First-principles data

HgBe3Te4 (I-42m)
functional: G₀W₀@r2SCAN (with r2SCAN's spin-orbit coupling added)
calculated direct QP gap minus fundamental QP gap (G_0W_0, SOC included): 0.37 eV

β′-MoO3 (P21/c)
functional: G₀W₀@r2SCAN (with r2SCAN's spin-orbit coupling added)
calculated direct QP gap minus fundamental QP gap (G_0W_0, SOC included): 0.00 eV

monoclinic ZnWO4
functional: G₀W₀@r2SCAN (with r2SCAN's spin-orbit coupling added)
calculated direct QP gap minus fundamental QP gap (G_0W_0, SOC included): 0.00 eV